Computed values

r2SCAN+rVV10 predicts that SbS2 [C2/m] has a calculated band gap of 1.30 eV.
HSE gives Re(NH3)2O(OH)2·2H2O [C2] a calculated least direct gap of 2.04 eV.
r2SCAN+rVV10 gives the (11-1) face of copper magnesium tin sulfide (Cu2MgSnS4) [Pm] a surface energy of 0.54 J/m².
r2SCAN+U gives Li3Fe2SbO6 [Cm] a volume of 9.9 Å³ per atom.
r2SCAN+rVV10 predicts that MgAl2TiO6 [Pna2_1] has a density of 3.76 g/cm³, an energy above competing phases of 14 meV/atom and a cohesive energy of 6.45 eV/atom.
r²SCAN predicts that Li7O3 [Pmmn] has a formation energy of -1.76 eV per atom.
r²SCAN gives Ni5Pt7 [P4/mmm] a magnetic moment of 0.60 μB per atom.
r2SCAN+rVV10 gives IrAsS3 [Pnma] a magnetic moment of 0.00 μB per atom.
r²SCAN gives Al2WO5 [P2_1/c] a magnetic moment of 0.00 μB per atom.
r²SCAN gives the (01-12) face of BiUO4 [R-3m] an ionization energy of 4.76 eV.
GGA-PBEsol predicts that Ti4Mn4Al [R-3] has a formation energy of -0.25 eV per atom.
r²SCAN gives AlW3N5 [Pmn21] a density of 11.68 g/cm³, a cohesive energy of 6.46 eV/atom and a states at Fermi level of 0.12 per eV per atom.
r²SCAN predicts that the (100) face of FrRbKAs [F-43m] has a work function of 1.66 eV.
r2SCAN+U predicts that HgNiO2 [P6_3/mmc] has a magnetic moment of 0.00 μB per atom.
r²SCAN gives RuNb3O10 [I4/mmm] a calculated least direct gap of 0.27 eV and a calculated band gap with spin-orbit coupling of 0.24 eV.
r2SCAN+U predicts that FeSc3O6 [P1] has a magnetic moment of 0.00 μB per atom.
r²SCAN gives the (101) face of ordered CrAs0.5P0.5 [Pmmn] a work function of 5.36 eV.
r²SCAN predicts that Mn3Co2Ge3 [P6_3/mcm] has a largest atomic moment of 3.45 μB, a magnetisation of 1.22 T, a size of the spin polarisation at Fermi level of 19 % and a lead of parallel spins over the best other order of 65 meV per magnetic atom.
r2SCAN+rVV10 gives Ba2GeTe2Se2 [P2_1/m] a formation energy of -1.45 eV per atom.
r²SCAN predicts that CaY2CrFe2C6 [Amm2] has a magnetic moment of 0.45 μB per atom.
r2SCAN+rVV10 gives BaCuCl4 [Cmc2_1] a volume of 24.0 Å³ per atom.
r²SCAN predicts that Cu3InO3 [P6_3/mmc] has a calculated band gap of 0.18 eV.
r²SCAN predicts that BaHgGe2O6 [P-1] has a calculated band gap of 2.00 eV.
r2SCAN+rVV10 predicts that Zn2B6Sb5 [C2/m] (no spin) has a density of 5.64 g/cm³, a cohesive energy of 4.23 eV/atom and a states at Fermi level of 0.064 per eV per atom.
r²SCAN predicts that Zr5Ge4 [P4_12_12] has a calculated band gap of 0.00 eV.
In experiments on NbO2 (I41/a), the formation enthalpy is -796.2 kJ/mol (298 K). GGA-PBEsol gives NbO2 [P-4] a formation energy of -2.49 eV per atom.
AFQMC on cohesion (with the RPA's size correction) predicts that SrPb(SeO4)2 [I-4] has a cohesive energy by AFQMC of 4.18 eV per atom and a share of the cohesive energy that comes from correlation of 54 %.
r²SCAN gives CaSnN2 [R-3m] a volume of 13.1 Å³ per atom.
r²SCAN predicts that LaPdBi [P6_3mc] has a density of 9.51 g/cm³, an energy above competing phases of 55 meV/atom, a cohesive energy of 4.49 eV/atom and a states at Fermi level of 0.07 per eV per atom.
r²SCAN predicts that FeCo3 [P-6m2] has a volume of 11.0 Å³ per atom.
HSE predicts that MgB10H8 [C2/c] has a calculated least direct gap of 5.02 eV.
r²SCAN predicts that the (110) face of LiNdBe2F8 [P2_1] has a surface energy of 0.49 J/m².